DFT results

crystal  system  theory  remark  result
a-HfO2 with 6.7 F/nm²  reaction F* + HfCp(NMe2)3 → NMe2* + Hf(C5H5)F(NMe2)2 (HfCp(NMe2)3 = (cyclopentadienyl)tris(dimethylamido)hafnium), 10 Pa gas pressure, 1.19 nm² cell  transition-state theory on rev-vdW-DF2//r2SCAN+rVV10  this method missed its lab check on sticking probabilities; one patch of a glass that a learned potential made; the saddle may be that of another motion; the slab has a lower form  log10 of the site-normalised net rate (s⁻¹) at 150 °C, parallel reactions not considered 4.1; log10 of the site-normalised net rate (s⁻¹) at 250 °C, parallel reactions not considered 3.7; log10 of the site-normalised net rate (s⁻¹) at 350 °C, parallel reactions not considered 2.6; log10 of the site-normalised net rate (s⁻¹) at 450 °C, parallel reactions not considered 1.7
bare TiN(100)  reaction Mo(CO)6 → Mo(CO)5* + CO* at a full inhibitor layer of methanesulfonic acid (bound by MeSO3H → CH3SO3* + ½ H2; 5.6 per nm²), 1.78 nm² cell  optB88-vdW//r2SCAN+rVV10  not checked against measurements; from a constrained structure, not a true saddle; its electronic state is in doubt  ΔE‡ relative to the separated reactants 6.65 eV; activation barrier relative to the adsorbed state 7.11 eV; transition-state energy difference between the inhibited and uninhibited surfaces (inhibited − uninhibited, each at its best site) 7.47 eV
Mo(110) with a (2×1) array of threefold-coordinated O adatoms at a coverage of 0.5 ML  reaction Hf(NMe2)4 → C8H23HfN4* + H* (by C-H scission, on the surface's metal atoms; Hf(NMe2)4 = tetrakis(dimethylamido)hafnium) at a full inhibitor layer of aniline (bound by aniline → C6H6N* + ½ H2; 3.9 per nm²), 10 Pa gas pressure, 1.82 nm² cell  transition-state theory on optB88-vdW//r2SCAN+rVV10  not checked against measurements; the inhibitors move aside, over an unknown barrier; with estimated vibrations  Arrhenius activation energy for reaction from the adsorbed state (250 °C) 1.59 eV; log10 of the rate constant from the adsorbed state in s⁻¹ at 250 °C -7.5; base-10 logarithm of the reactive sticking coefficient, 250 °C -18.3
bare Cu(111) surface  H2O adsorbed on a full inhibitor layer of CF3COOH (bound by CF3COOH → C2O2F3* + ½ H2; 6.1 per nm²), 1.48 nm² supercell  r2SCAN+rVV10  includes a rearrangement of the surface  change in the surface-normal dipole moment per cell on adsorption, positive if its positive end is on the vacuum side 0.13 e Å; adsorption-induced change in work function, ΔW -0.16 eV; zero-point vibrational energy correction to E_ads 0.11 eV; entropy change upon adsorption within the harmonic approximation, T = 250 °C, p = 1 bar -159 J/(mol K)
bare W(110) surface  reaction [C4H9S]* + AlMe3 → Me* + [C4H9S]AlMe2 (AlMe3 = trimethylaluminium) at a full inhibitor layer of butanethiol (bound by BuSH → C4H9S* + ½ H2; 6.1 per nm²), 10 Pa gas pressure, 1.48 nm² cell  transition-state theory on r2SCAN+rVV10  not checked against measurements; from a constrained structure, not a true saddle; the top may be a constrained point on the way into the layer; with estimated vibrations  log10 of the pre-exponential factor for the reaction from the adsorbed state in s⁻¹ at 250 °C 12.1
bare Co(0001) surface  reaction HfCl4 → HfCl3* + Cl* at a full inhibitor layer of trimethoxy(propyl)silane (bound by Si(nPr)(OMe)3 → SiC6H15O3* + ½ H2; 1.4 per nm²), 1.47 nm² supercell  r2SCAN+rVV10  not checked against measurements  ΔE, separated reactants → adsorbed products -1.66 eV
bare Ru(0001) surface  reaction [C3H4F3S]* + HfCl4 → Cl* + [C3H4F3S]HfCl3 at a full inhibitor layer of CF3C2H4SH (bound by CF3C2H4SH → C3H4SF3* + ½ H2; 5.7 per nm²), 10 Pa gas pressure, 1.57 nm² cell  transition-state theory on rev-vdW-DF2//r2SCAN+rVV10  not checked against measurements; an inhibitor lifts off the surface, over an unknown barrier; from a constrained structure, not a true saddle; includes a rearrangement of the surface; the top may be a constrained point on the way into the layer; with estimated vibrations  log10 of the site-normalised net rate (s⁻¹) at 150 °C, parallel reactions not considered -28.6; log10 of the site-normalised net rate (s⁻¹) at 250 °C, parallel reactions not considered -23.2; log10 of the site-normalised net rate (s⁻¹) at 350 °C, parallel reactions not considered -19.5
NH2-functionalized α-cristobalite SiO2(101) (4.9 groups nm⁻²)  reaction N-H* + MoOCl4 → N-MoCl4(OH)*, 10 Pa gas pressure, 1.63 nm² cell  transition-state theory on r2SCAN+rVV10  this method missed its lab check on sticking probabilities; other bonds change too; the saddle may be that of another motion; the slab has a lower form; the surface is metastable, as it has a lower form; with estimated vibrations  log10 of the pre-exponential factor for the reaction from the adsorbed state in s⁻¹ at 250 °C 12.2; log10 of the rate constant from the adsorbed state in s⁻¹ at 250 °C -2.1
wurtzite CoO(0001) with 5.7 bridging OH per nm² (a model of cobalt's native oxide)  inhibitor layer of bis(dimethylamino)dimethylsilane (bound by SiMe2(NMe2)2 + H* → SiC4H12N* + C2H7N), 1.40 nm² cell  rev-vdW-DF2//r2SCAN+rVV10  r2SCAN+rVV10 missed its lab check on layers' densities and losses; this form may be reached only by further steps; this method nearly closes the oxide's gap  differential reaction energy per molecule between coverages of 0 and 0.7 nm⁻² -1.02 eV
amorphous MoO3 with 4.1 OH per nm² (a model of molybdenum's native oxide)  reaction Ru(tmm)(CO)3 → Ru(tmm)(CO)2* + CO (Ru(tmm)(CO)3 = tricarbonyl(trimethylenemethane)ruthenium) at a full inhibitor layer of bis(dimethylamino)dimethylsilane (bound by SiMe2(NMe2)2 + H* → SiC4H12N* + C2H7N; 2.0 per nm²), less one molecule per cell,, 1.46 nm² cell  r2SCAN+rVV10  an unconfirmed saddle; one patch of a glass that a learned potential made  reacting Ru···O separation at the transition state 2.51 Å; reacting Ru···C separation at the transition state 2.63 Å
native oxide of tungsten, modeled as amorphous WO3 with 4.1 OH per nm²  reaction O-H* + Ru(EtCp)(dmpd) → O-Ru(EtCp)* + Hdmpd (Ru(EtCp)(dmpd) = (2,4-dimethylpentadienyl)(ethylcyclopentadienyl)ruthenium), 1.46 nm² supercell  HSE06-D3(BJ)//r2SCAN+rVV10  not checked against measurements; one patch of a glass that a learned potential made  ΔE, separated reactants → adsorbed products -1.25 eV; ΔE_rxn (separated reactants → separated products) 0.03 eV; E_des of the gaseous product 1.28 eV
OH- and H-passivated Si(100)-(2×1) with one of each on every dimer and the OH groups lined up on a single side of the row  reaction Si-H* + Ru(tmm)(CO)3 → Si-Ru(CO)3(tmm·H)* (Ru(tmm)(CO)3 = tricarbonyl(trimethylenemethane)ruthenium), 10 Pa gas pressure, 1.18 nm² cell  transition-state theory on optB88-vdW//r2SCAN+rVV10  r2SCAN+rVV10 missed its lab check on sticking probabilities; from a constrained structure, not a true saddle; the product can fall back, so it assumes a further step that takes 1 s; with estimated vibrations  log10 of the site-normalised net rate (s⁻¹) at 150 °C, parallel reactions not considered -12.8; log10 of the site-normalised net rate (s⁻¹) at 250 °C, parallel reactions not considered -10.6; log10 of the site-normalised net rate (s⁻¹) at 350 °C, parallel reactions not considered -9.6; log10 of the site-normalised net rate (s⁻¹) at 450 °C, parallel reactions not considered -10.2
bare Rh(111) versus amorphous HfO2 with 6.7 OH per nm²  initial uptake of MoO2Cl2 with no inhibitor, precursor at 10 Pa  transition-state theory on rev-vdW-DF2//r2SCAN+rVV10 (no better than guessing on published processes)  this method missed its lab check on sticking probabilities; first steps on ideal surfaces, not a film's selectivity; one patch of a glass that a learned potential made; the limits are for a further step that takes 1 s or no time; this approach missed its lab check on selectivity; uptake on Rh(111) may be too high  lower bound on the uptake rate on Rh(111) relative to that on HfO2 at 550 °C, as log10 -1.5; upper estimate of log10 of the uptake rate on Rh(111) relative to HfO2 at 550 °C 0.4
bare tetragonal W2N(001), of the β-Mo2N type versus amorphous SiO2 with 4.1 OH per nm²  initial uptake of tricarbonyl(trimethylenemethane)ruthenium with no inhibitor, precursor at 10 Pa  transition-state theory on optB88-vdW//r2SCAN+rVV10 (no better than guessing on published processes)  r2SCAN+rVV10 missed its lab check on sticking probabilities; first steps on ideal surfaces, not a film's selectivity; one patch of a glass that a learned potential made; the reference surface relaxed to a lower form; the slab has a lower form; this approach missed its lab check on selectivity; uptake on W2N(001) may be too high  log₁₀ of the uptake selectivity ratio, W2N(001) over SiO2, at 150 °C 4.6
wurtzite-phase ZnO(0001) hydroxylated to a coverage of 5.6 bridge-bonded OH per nm²  reaction O-H* + MoCl5 → O-MoCl4* + HCl, 1.08 nm² supercell  rev-vdW-DF2//r2SCAN+rVV10  r2SCAN+rVV10 missed its lab check on barriers; a higher saddle may lie on the way; the polar slab has an unscreened field; the saddle may be that of another motion  ΔE‡ relative to the separated reactants -2.75 eV
clean TiC (100) facet  reaction MoOCl4 → MoOCl3* + Cl*, 10 Pa gas pressure, 1.21 nm² cell  transition-state theory on r2SCAN+rVV10  this method missed its lab check on sticking probabilities  Arrhenius activation energy for reaction from the adsorbed state (250 °C) 0.66 eV; log10 of the pre-exponential factor for the reaction from the adsorbed state in s⁻¹ at 250 °C 12.9; log10 of the rate constant from the adsorbed state in s⁻¹ at 250 °C 6.5; log10(k_rev/s⁻¹) at 250 °C 4.9; log10 of the forward rate per site in s⁻¹ at 250 °C, ignoring the reverse reaction 4.2
a-Si3N4 with 4.3 F/nm² and 4.3 NH/nm²  reaction N-H* + Hf(MeCp)2Me(OMe) → N-Hf(MeCp)2Me* + MeOH (Hf(MeCp)2Me(OMe) = methoxo(methyl)bis(methylcyclopentadienyl)hafnium), 1.16 nm² supercell  r2SCAN+rVV10  not checked against measurements; its edge-sharing tetrahedra may be unusually reactive; one patch of a glass that a learned potential made; the slab has a lower form  ΔE, separated reactants → adsorbed products -0.53 eV; ΔE_rxn (separated reactants → separated products) 0.06 eV; E_des of the gaseous product 0.58 eV
uncovered cubic TaN(100) in a distorted form  pyridine adsorbed, 1.54 nm² supercell  optB88-vdW//r2SCAN+rVV10  not checked against measurements; a structure isn't fully relaxed; its electronic state is in doubt; the ideal slab's distortion is peculiar to this cell  E_ads of the molecule (negative = bound) -2.27 eV
bare C54 TiSi2(001) surface  reaction Hf(NMe2)4 → Hf(NMe2)3* + NMe2* (Hf(NMe2)4 = tetrakis(dimethylamido)hafnium) at a full inhibitor layer of butylphosphonic acid (bound by BuPO3H2 → PC4H10O3* + H*; 3.8 per nm²), 1.57 nm² supercell  optB88-vdW//r2SCAN+rVV10  not checked against measurements; from a constrained structure, not a true saddle; the slab has a lower form; the top may be a constrained point on the way into the layer  ΔE‡ relative to the separated reactants 1.00 eV; activation barrier relative to the adsorbed state 2.15 eV; transition-state energy difference between the inhibited and uninhibited surfaces (inhibited − uninhibited, each at its best site) 3.71 eV
disordered RuO2 layer on Ru(0001), with 3.8 OH per nm² (a model of ruthenium's native oxide), carrying the product of O-H* + Ru(tmm)(CO)3 → O-Ru(CO)3(tmm·H)*  reaction Ru(CO)3(tmm·H)* + H2 → RuH(CO)3* + tmm·H2, 1.57 nm² supercell  optB88-vdW//r2SCAN+rVV10  not checked against measurements; its electronic state is in doubt; one patch of a glass that a learned potential made  ΔE, separated reactants → adsorbed products -0.62 eV; ΔE_rxn (separated reactants → separated products) 0.85 eV; reaction energy between isolated reactants and isolated products, surface annealed 0.42 eV; E_des of the gaseous product 1.47 eV
hydroxylated monoclinic ZrO2(-111), with 4.5 bridging OH per nm²  reaction O-H* + Ru(C6H6)(chd) → O-Ru(chd)(C6H6·H)* (Ru(C6H6)(chd) = (benzene)(1,3-cyclohexadiene)ruthenium), 1.33 nm² cell  ωB97M-V//r2SCAN+rVV10  not checked against measurements  ΔE_rxn (separated reactants → adsorbed products, surface annealed) 0.44 eV